Calculated properties

According to r²SCANh, Ag2AlTe2I (space group I-4m2) has a calculated band gap Eg of 1.65 eV.

At the DFT-r2SCAN level, ZrCu2 (space group P6/mmm) shows a volume of 15.1 Å³ per atom.

According to r²SCAN+D4, SbF3 (space group Ama2) has a heat of formation of -2.50 eV atom⁻¹. In experiments on it, the formation enthalpy is -210.6 kcal/mol, or -2.283 eV/atom.

According to DFT-PBE, La3TiSb5 (space group P6_3/mcm) has a theoretical density of 7.07 g/cc, a signed distance to the hull of all other phases (positive above) of -28 meV/atom, an atomization energy per atom of 4.50 eV atom⁻¹ and a total DOS at the Fermi energy of 0.31 per eV per atom.